Formula  System  Method  Remark  Result
6-atom antimony nucleus on the clean TiN(100) surface  lowest in energy among the heaped or upright isomers  r2SCAN+rVV10  -  shortest Sb-Sb distance within the cluster 2.80 Å; shortest distance to a surface N atom 2.65 Å; net Bader charge on the cluster -1.55 e; net Hirshfeld spin moment on the cluster 0.0 μB; adhesion energy against the free cluster frozen in this shape (positive if bound) 6.16 eV
Si  gold-nitrogen pair (Au_Si–N_Si), charge +1, spin 1/2, about C1 symmetry, nucleus: Si with 3 Si at 2.32 to 2.37 Å and 1 Au at 2.42 Å, 4.07 Å from the atom with the most spin  DD-PBE0 on HSE06 geometries  the isotropic part lacks core polarization  isotropic ²⁹Si hyperfine coupling a -45.5 MHz; axial ²⁹Si hyperfine coupling b (A∥ = a + 2b) -19.3 MHz
atomic Cl adsorbed on bare Pt(111)  coverage 0.94 per nm²  RPA@PBEsol//r2SCAN+rVV10  not checked against measurements  adsorption energy (negative if bound) -2.45 eV
second transition state in the aqueous cleavage of the B-O bond of B(OH)F-OSi(OH)3 (a cluster model of borosilicate glass) by OH⁻  3 further explicit waters, etchant at 1 mol/L, associative path; at this point: B-O breaks  ωB97M-V/SMD//B3LYP-D4  -  B-O Wiberg bond order (bond to the leaving group) 0.17; intrinsic atomic orbital charge on the central B 0.98 e; intrinsic atomic orbital charge on the leaving O -1.03 e